Simulation summary

Formula; System; Method; Remark; High-frequency dielectric constant perpendicular to the c axis; Extraordinary component of the high-frequency dielectric tensor, E ∥ c
Gd-doped wurtzite Ga0.75Sc0.25N with Gd on 4.17% of cation sites; no applied stress, one SQS realization with cell contents Ga34Sc12Gd2N48; r²SCAN+rVV10; this method missed its lab check; 5.80; 5.91
wurtzite AlN with Sc on 16.7% of the cation sites; (0001) film at +1% biaxial strain, one quasi-random Al40Sc8N48 cell; DFT (LDA); the same calculation in r2SCAN+rVV10 missed its lab check; 4.93; 5.19
Zn and Si co-doped wurtzite AlN (8.33% and 8.33% of cation sites, respectively); no applied stress, one SQS realization with cell contents Al40Zn4Si4N48; DFT (PBEsol); the same calculation in r2SCAN+rVV10 missed its lab check; 4.70; 4.96
wurtzite AlN with 2.08% Ca on the cation sublattice and 2.08% O on the anion sublattice; no applied stress, one SQS realization with cell contents Al47CaN47O; hybrid DFT (HSE06); the same calculation in r2SCAN+rVV10 missed its lab check; 4.13; 4.30
Li and Sc co-doped wurtzite ZnO (4.17% and 4.17% of cation sites, respectively); no applied stress, one SQS realization with cell contents Zn44Li2Sc2O48; DFT (LDA); the same calculation in r2SCAN+rVV10 missed its lab check; 4.72; 4.80
wurtzite GaN with Mg on 8.33% of the cation sites and Hf on 8.33% of the cation sites; (0001) film at 0% biaxial strain, one quasi-random Ga40Mg4Hf4N48 cell; r²SCAN+rVV10; this method missed its lab check; 5.50; 5.69
wurtzite Al0.67Sc0.33N with 4.17% Si on the cation sublattice and 4.17% C on the anion sublattice; no applied stress, one SQS realization with cell contents Al30Sc16Si2C2N46; hybrid DFT (HSE06); the same calculation in r2SCAN+rVV10 missed its lab check; 4.86; 5.12
Mg and Zr co-doped wurtzite AlN (16.7% and 16.7% of cation sites, respectively); no applied stress, one SQS realization with cell contents Al32Mg8Zr8N48; r²SCAN+rVV10; this method missed its lab check; 4.93; 5.15
wurtzite Al0.75Sc0.25N with Zn on 2.08% of the cation sites and O on 2.08% of the anion sites; stress-free, one quasi-random Al35Sc12ZnN47O cell; DFT (r2SCAN); the same calculation in r2SCAN+rVV10 missed its lab check; 4.78; 4.97
hexagonal wurtzite GaN containing scandium on 41.7% of cation sites, arranged as whole columns along [0001]; supercell of Ga28Sc20N48, σij = 0 for all components; DFT (PBEsol); the same calculation in r2SCAN+rVV10 missed its lab check; 6.32; 6.46
B-doped wurtzite GaN with B on 4.17% of cation sites; (0001) film, +2% biaxial strain, one Ga46B2N48 SQS; r²SCAN+rVV10; this method missed its lab check; 5.56; 5.56
wurtzite Al0.67Sc0.33N in which Be replaces 6.25% of the cations and 2.08% of the N sites are left vacant for charge compensation; no applied stress, one SQS realization with cell contents Al29Sc16Be3N47; DFT (r2SCAN); the same calculation in r2SCAN+rVV10 missed its lab check; 4.99; 5.24
Gd-doped wurtzite GaN with Gd on 33.3% of cation sites; (0001) film, +3% biaxial strain, one Ga32Gd16N48 SQS; DFT (PBEsol); the same calculation in r2SCAN+rVV10 missed its lab check; 7.02; 7.05
La-doped wurtzite Al0.75Sc0.25N with La on 8.33% of cation sites; (0001) film, -3% biaxial strain, one Al32Sc12La4N48 SQS; DFT (r2SCAN); the same calculation in r2SCAN+rVV10 missed its lab check; 5.26; 5.40
wurtzite Zn0.67Mg0.33O with Y on 4.17% of the cation sites and compensating vacancies on 2.08% of the cation sites; stress-free, one quasi-random Zn29Mg16Y2O48 cell; DFT (r2SCAN); the same calculation in r2SCAN+rVV10 missed its lab check; 3.59; 3.65
wurtzite Al0.75Sc0.25N with Mg on 4.17% of the cation sites and O on 4.17% of the anion sites; stress-free, one quasi-random Al34Sc12Mg2N46O2 cell; r²SCAN+rVV10; this method missed its lab check; 4.74; 4.93